First-principles data

According to HSE06+D3, TlBi4O4Cl7 [C2221] has an enthalpy of formation of -1.21 eV per atom.

At the VASP (PBE-D3) level, CAN-type SiO2 at 345 K and 1 bar (20% Xe in Kr, emptied to 0.02 bar) shows a gravimetric working capacity of 0.505 mmol/g.